First-principles data

Compound & Case & Functional & Remark & Harmonic O-H stretch wavenumber [cm-1] & O-H bond length [Å] & Bader charge of H [e] \\
\hline
interstitial H in amorphous In-Ga oxide (In:Ga = 1:2) & charge +1, as a hydroxyl whose O is bonded to Ga at 1.92 Å, In at 2.10 Å, with the next O 2.31 Å from H & r2SCAN & a learned potential made the glass; this method's wavenumbers just missed their lab check & 3642 & 0.972 & 0.61 \\